Simulation summary

β′-As₂Te₃ (space group P2₁/m)
functional: r2SCAN+rVV10
formation energy: 0.01 eV/atom
experiment: As2Te3 (C2/m): formation enthalpy = -9 kcal/mol (298 K)